DFT results

V4S9Br4 in P4/nmm by r2SCAN+rVV10 => net magnetic moment μ 0.0 μ_B/atom
MoCaBa2O6 in I4/m, no. 87 by HSE06 hybrid DFT => calculated E_gap 3.5 eV
TcFeBa2O6 in P6_3mc, no. 186 by r2SCAN meta-GGA => max. atomic moment 3.68 μ_B, saturation magnetisation μ_0M_s 0.26 T, magnitude of the spin polarisation P at the Fermi energy 100 %, min(E_non-FM) − E_FM 43 meV per magnetic atom
Ac2MgSiO6 in Cmc21 by PBE0 => DFT-PBE0 energy gap E_g 6.19 eV